DFT results

Formula & Space group & Functional & Volume [Å³/atom] \\
\hline
C16H30Al2N2O2 & P-1 & r²SCAN+rVV10 & 8 \\
Y7Hf & Fm-3m & DFT-r2SCAN & 32 \\
NaMgTeI & P3m1 & r²SCAN+rVV10 & 33 \\
Rh3Cu5 & R-3m & DFT-r2SCAN & 13 \\
Rb3Ag2PdBr9 & P-3m1 & r²SCAN+rVV10 & 30 \\
ZrCoGe & Pnma & DFT-r2SCAN & 16 \\
Ni2CuIn & I4/mmm & DFT-r2SCAN & 13 \\
Y5SeS4 & C2/m & DFT-r2SCAN & 22 \\